Computed values

The (110) surface of HfNH [F-43m] (8.7 Å film) was studied in DFT-r2SCAN, where its electron affinity equals 2.69 eV.

The (010) surface of Ti2VSi2Ge [Cmmm] (6.4 Å film) was studied in DFT-PBEsol, where its work function Φ equals 3.81 eV.

Within r2SCAN+SOC, Ag incorporated on the Zn sublattice (site 2 of 2) in CdHgZn2Te4 [R3m] (1 in 8) (remark: doubtful: it includes the strain energy of another functional's geometry) is found to have a substitutional energy of 1.08 eV.

B incorporated on the C sublattice (site 2 of 2) in Ti8C3N4 [C2/m] (1 in 6) was studied in MS0, where its density of electronic states g(E) within roughly 0.4 eV on either side of the Fermi level equals 0.303 states/eV per atom.

the La2CrO6 (0 0 1) surface [C2/c] (12.0 Å film) was studied in r2SCAN+rVV10, where its valence band maximum below the vacuum level equals 5.18 eV.

the MgSc3Fe2 (1 1 0) surface [P4/mmm] (8.8 Å film) was studied in DFT-HSE06, where its density of electronic states g(E) within roughly 0.2 eV on either side of the Fermi level equals 0.495 states/eV per atom, its spin polarisation of the electronic states near the Fermi level equals 14.47 % and its highest spin moment of any atom equals 3.070 Bohr magnetons.

A neutral native La interstitial in La2ZrPd9 [P4/mmm] (24-atom cell) was studied in SG4, where its density of electronic states g(E) within roughly 0.4 eV on either side of the Fermi level equals 0.284 states/eV per atom.

Ta incorporated on the Bi sublattice in skippenite (Bi2Se2Te) (1 in 14) was studied in DFT-r2SCAN (remark: doubtful: it includes the strain energy of another functional's geometry), where its substitutional energy equals 0.64 eV.

YCu6O8Cl [Fm-3m] was studied in vdW-DF2, where its density of electronic states g(E) within roughly 0.4 eV on either side of the Fermi level equals 0.473 states/eV per atom.

The neutral S vacancy (site 7 of 8) in SnNb2MoS8 [P3m1] (36-atom cell) was studied in rVV10 (remark: doubtful: the cells may be in different spin or electronic states, so their differences needn't come from the stated change), where its spin polarisation of the electronic states near the Fermi level equals -9.08 % and its total spin magnetic moment of the cell equals 0.833 Bohr magnetons.

Within DFT-HSE06, Be7FeCu8 [I4/mmm] (close pair) (remark: doubtful: it includes the strain energy of another functional's geometry) is found to have a pair interaction energy (negative = attractive) of -0.436 eV.

A neutral U-on-Ni antisite (site 2 of 2) in UNi2 [P63/mmc] (36-atom cell) was studied in DFT-PBEsol (remark: doubtful), where its density of electronic states g(E) within roughly 0.4 eV on either side of the Fermi level equals 1.849 states/eV per atom, its total spin magnetic moment of the cell equals 11.61 Bohr magnetons and its highest spin moment of any atom equals 1.099 Bohr magnetons.

The neutral As vacancy (next to 2 B and 2 Ga) in InGa4BAs6 [P-4m2] (24-atom cell) was studied in r2SCAN+rVV10, where its total spin magnetic moment of the cell equals 0.994 Bohr magnetons and its highest spin moment of any atom equals 0.231 Bohr magnetons.

Within PET-OMAD-S (machine-learned potential), the Ga4AlN2P3 (11-20) surface [R3m] (3.6 Å film) is found to have a specific surface energy of 0.50 J/m2.

Within DFT-r2SCAN, the CrB-type scandium monosilicide (1 0 0) surface (4.0 Å film) is found to have an average nearest-neighbour interatomic distance of 2.547 Å, a slab thickness between the outermost nuclei of 1.957 Å and a smallest interatomic separation of 2.380 Å.

Within DFT-PBEsol, the CoPt4Pd (1 1 0) surface [P4/mmm] (3.8 Å film) is found to have a magnetic moment of 0.50 μB/atom.

Within DFT-HSE06, H incorporated on the O sublattice (4-fold site) in high-pressure clinoenstatite (magnesium metasilicate) [C2/c] (1 in 24) is found to have a calculated max. energy gap near E_F of 3.992 eV, a calculated ε(lowest unoccupied) − ε(highest occupied) of 2.309 eV, a total spin magnetic moment of the cell of 1 Bohr magnetons and a highest spin moment of any atom of 0.127 Bohr magnetons. In the lab, undoped MgSiO3 (enstatite, Pbca) shows a band gap of 8.8 eV (300 K, normal-incidence specular reflectance).

the Ti2NbRu6Al3 (10-10) surface [P-3m1] (3.7 Å film) was studied in rev-vdW-DF2, where its density of electronic states g(E) within roughly 0.2 eV on either side of the Fermi level equals 1.028 states/eV per atom.

Within SCAN+rVV10, a film with its surfaces parallel to the (11-20) planes of TaNi2P2 (about 15 Å thick (on the ordered crystal's own axes)) is found to have a work function Φ of 4.86 eV.

Within DFT-r2SCAN, the Mg5Pd4In4 (1 1 0) surface [I4/m] (8.6 Å film) is found to have an average nearest-neighbour interatomic distance of 2.698 Å, a slab thickness between the outermost nuclei of 8.214 Å and a smallest interatomic separation of 2.675 Å.

Within DFT-HSE06, the neutral Sr vacancy in BaSrAu4 [P6/mmm] (24-atom cell, from the pure elements) (remark: doubtful: it includes the strain energy of another functional's geometry) is found to have a defect formation enthalpy ΔH_f of 3.17 eV.

Ge incorporated on the As sublattice (site 1 of 2) in Ba8AgAs5 [I-4] (20% Ge) was studied in MS1, where its total spin magnetic moment of the cell equals 1 Bohr magnetons.

The (1 1 0) facet of magnesium sulphate (MgSO4) [I41/amd] (11.6 Å film) was studied in DFT-r2SCAN, where its specific surface energy equals 0.55 J/m2.

A neutral K vacancy in Rb3KAu2Sb2 [Pm] (32-atom cell) was studied in DFT-HSE06, where its highest spin moment of any atom equals 0.063 Bohr magnetons.

Within DFT (LDA), Cd incorporated on the In sublattice in In2Ga4As3Sb3 [P31m] (1 in 6) (remark: doubtful: it includes the strain energy of another functional's geometry) is found to have a substitutional energy of 0.48 eV.

Within DFT-HSE06, neutral antisite In on the Ga sublattice in InGaAl2P4 [Pmm2] (64-atom cell, from the pure elements) (remark: doubtful: it includes the strain energy of another functional's geometry) is found to have a defect formation enthalpy ΔH_f of 0.46 eV.

Within TASK, the YInSe3 (11-20) surface [R3c] (14.1 Å film) is found to have an electron affinity of 4.43 eV.

The (10-10) surface of RhPdO2 [R-3m] (4.4 Å film) was studied in DFT-r2SCAN, where its specific surface energy equals 1.45 J/m2.

Within DFT-r2SCAN, the (0 0 1) facet of tin(II) sulfide (SnS) [P4/nmm] (17.2 Å film) is found to have an electron affinity of 3.59 eV. Experimentally, SnS (Pnma) has an electron affinity of 3.65 eV (single crystal, 300 K, XPS and IPES).

KTlSe2 [I4/mcm] was studied in DFT-r2SCAN, where its a equals 8.143 Å and its unit-cell edge length c equals 7.135 Å.

Ti incorporated on the vanadium sublattice (site 1 of 3) in V5Rh4Pd [P4/mmm] (20% Ti) was studied in DFT-PBEsol, where its density of electronic states g(E) within roughly 0.4 eV on either side of the Fermi level equals 1.095 states/eV per atom.

Within DFT-r2SCAN, Cl substituting for S in Y4SeS2 [R-3m] (1 in 8) is found to have a density of electronic states g(E) within roughly 0.4 eV on either side of the Fermi level of 0.557 states/eV per atom.